DFT results

At the LAK on r²SCAN geometries level, Pmc21 MgZnO2 doped with 2.6×10^21 cm^-3 Sb on Zn sites (12.5% substitution) (ordered alloy, neutral dopants (periodic supercell), pristine r2SCAN lattice, site symmetry Cs, spin-orbit coupling excluded) (remark: not checked against measurements; the host is distorted throughout the cell; another form is close in energy, and other methods may prefer it) shows a computed centroid of the majority-spin Sb p-derived in-gap level, measured from the valence band maximum of 3.01 eV, a computed onset of the majority-spin Sb p-derived gap state above the VBM of 2.76 eV, a computed top of the majority-spin Sb p impurity band in the band gap, measured from the valence band maximum of 3.15 eV, a majority-spin Sb p gap-state occupancy of 100 % and a Sb-projected weight of the majority-spin Sb p level within the bandgap of 50 %.